formula  symmetry  functional  VBM depth below vacuum [eV]
(001)-oriented anti-Ruddlesden-Popper Ca4Sb2O surface  I4/mmm  r2SCAN+rVV10  3.83